We ran r2SCAN+rVV10 on the ligand transfer F* + Si(CH3)3(OCH3) → OCH3* + SiF(CH3)3, which hands OCH3 to a top Al atom (originally bonded to 3 O and 3 F) on fluorinated α-Al2O3(0001), with 15.3 F per nm² (1.37 nm² cell) and found that its O-Al distance at the transition state (a bond that the reaction forms) is 1.72 Å, its Si-F distance at the transition state (a bond that the reaction forms) is 2.03 Å, its Si-O distance at the transition state (a bond that the reaction breaks) is 2.14 Å, its F-Al distance at the transition state (a bond that the reaction breaks, shorter of two) is 1.72 Å, its F-Al distance at the transition state (a bond that the reaction breaks, longer of two) is 3.11 Å and its lower bound on the transition state's imaginary frequency is 172 cm-1.